Simulation summary

crystal	space group	theory	Hill-averaged shear modulus G<sub>H</sub> [GPa]	VRH Young's modulus [GPa]	ν<sub>VRH</sub>	v<sub>L</sub> (polycrystal) [km/s]	polycrystalline shear wave velocity [km/s]	Debye temperature from elastic wave velocities [K]
monoclinic HgCdMgSe<sub>3</sub>	Cm	PET-OMAD-S (machine-learned potential)	13.56	37.22	0.372	3.403	1.536	170.6